| crystal | symmetry | functional | formation enthalpy [eV atom⁻¹] |
|---|---|---|---|
| LaPt3Ga2 | P6/mmm | r2SCAN | -1.0 |
| Pb3Zn3WO6(PO4)2 | #150 | HSE06 | -1.9 |